{"compound": "tetragonal SrMoO₄(001) on a scheelite-type SrZnF₄(001) substrate", "method": "r²SCAN+rVV10", "work of separation [J/m²]": 1.34, "shortest distance across [Å]": 2.48, "interface dipole [eV]": -0.227}
{"compound": "tetragonal BAsO₄(100) on a tetragonal InGaP₂(112) [zincblende (110)] substrate", "method": "r²SCAN+rVV10", "work of separation [J/m²]": 0.559, "shortest distance across [Å]": 1.57, "interface dipole [eV]": 0.626}
{"compound": "trigonal SiTe₂(0001) on a bcc Mo(111) substrate, lattice match 2", "method": "r²SCAN+rVV10", "work of separation [J/m²]": 2.53, "shortest distance across [Å]": 2.53, "contact potential [eV]": 1.25}
{"compound": "bcc Ta(110) on a tetragonal CuInS₂(101) substrate", "method": "r²SCAN+rVV10", "remark": "this method failed a lab check: work of separation", "work of separation [J/m²]": 3.19}
{"compound": "orthorhombic NbB(010) on a tetragonal Ir₃Si(001) substrate", "method": "r²SCAN+rVV10", "work of separation [J/m²]": 5.74, "shortest distance across [Å]": 2.50, "contact potential [eV]": -1.47}
{"compound": "orthorhombic AlInN₂(110) [wurtzite (10-10)] on a tetragonal ZnGa₂S₄(100) substrate, lattice match 2", "method": "r²SCAN+rVV10", "work of separation [J/m²]": 0.398, "shortest distance across [Å]": 1.96, "interface dipole [eV]": -0.366}
{"compound": "Fm-3m BaF2(111) on Pnma SrV2O6(100)", "method": "r²SCAN+rVV10", "work of separation [J/m²]": 0.150, "shortest distance across [Å]": 2.68, "interface dipole [eV]": 0.0996}
{"compound": "fcc Ag(111) on an orthorhombic Cu₃Ge(001) substrate", "method": "r²SCAN+rVV10", "work of separation [J/m²]": 2.11, "shortest distance across [Å]": 2.63, "contact potential [eV]": -0.122}